1. rutile GeO2 (P42/mnm), Mo on Ge's site, charge +1, spin 1/2, about D2h symmetry, nucleus: Ge with 6 O at 1.85 to 1.92 Å, 2.94 Å from the atom with the most spin, mean of 2 alike: HSE06 hybrid DFT (remark: the sign means little, as η is near 1) C_Q(⁷³Ge) -17.3 MHz, EFG asymmetry parameter η 0.96